DFT results

formula & symmetry & system & theory & E$_{vac}$ − E$_{CBM}$ [eV] \\
\hline
AuCrO$_{2}$(11-20) surface & R-3m & t$_{film}$ = 4.6 Å & vdW-DF-C09 & 4.40 \\